First-principles data

[PET-MAD-S 1.6 (machine-learned potential)] Ga3AlPAs3 in Cm: cell volume per atom = 22.2 A^3/atom
[PET-OMAD-S (machine-learned potential)] tetragonal Cu2PbPAs in P4mm: cell volume per atom = 20.3 A^3/atom
[DFT-LDA] trigonal Sn3Ge2Si in P3m1: cell volume per atom = 26.8 A^3/atom
[PET-OMat-S (machine-learned potential)] tetragonal KGdRu2S6 in P4/mmm: cell volume per atom = 20.1 A^3/atom